Q: What does optB88-vdW//r2SCAN+rVV10 give for the reaction O-H* + Ru(EtCp)(NC4H4) → O-Ru(EtCp)* + pyrrole (Ru(EtCp)(NC4H4) = (ethylcyclopentadienyl)(pyrrolyl)ruthenium) at a full inhibitor layer of acetic acid (bound by AcOH + OH* → C2H3O2* + H2O; 3.4 per nm²) on amorphous SiO₂ with 4.1 OH per 100 Å² of surface (1.45 nm² surface unit cell) (remark: not checked against measurements; from a constrained structure, not a true saddle; one patch of a glass that a learned potential made; the slab has a lower form)?
A: The transition-state energy (relative to the separated reactants) is 1.31 eV, the activation barrier (from the adsorbed state) is 2.28 eV and the shift of the transition-state energy by the inhibitor (inhibited less uninhibited surface, each at its best site) is 2.08 eV.